DFT results

CdHgZnSe3 (Pmm2)
functional: r²SCAN
mean atomic volume: 26.8 Å³/atom